PrCo₆Ge₆ (space group Cmcm) | GGA-PBE | lattice parameter along the a axis: 7.940 Å | unit cell dimension b: 17.80 Å | unit-cell parameter c: 5.139 Å
BaSr₂Ti₃O₉ (space group P-3m1) | DFT-LDA | theoretical min. direct gap: 2.003 eV